Simulation summary

[B2GP-PLYP-D3(BJ)//ωB97X-D3(BJ)] gaseous WF2(NH2), name: amidodifluorotungsten (remark: not checked against measurements; a ground state's spin is unsure): vertical ionization energy = 7.82 eV, adiabatic ionization energy = 7.76 eV
[r²SCAN+rVV10] a-C:H with a hydrogen content of 36 at.% (simulation cell C96H54), one Ar atom, at one cell's bottleneck, in a ring of 24 C atoms, centred 1.72 Å from the nearest atom of the undisturbed glass, closest contact Ar to H 2.09 Å, at the transition state (remark: the glass is a bond-switching model): Bader charge of Ar = -0.02 e, largest displacement of an atom of the glass = 0.66 Å, strain energy of the glass = 0.62 eV
[r2SCAN] a stack of monoclinic HfO2(010) between TiN(001) electrodes with 7.5 more O per nm², interface 1 (remark: one small model of the interface; the same calculation in HSE06 failed its lab check): electron barrier from the Fermi level to the oxide's CBM = 1.93 eV
[HISS] N occupying the oxygen site in amorphous 2:3:1 In-Ga-Zn oxide, at an O site originally bonded to Ga at 1.87 Å, In at 2.12 Å, In at 2.14 Å (remark: a learned potential made the glass; not checked against measurements, and a related check on crystals missed; a single hole may be bound too weakly; one site in one model): effective correlation energy U = 0.30 eV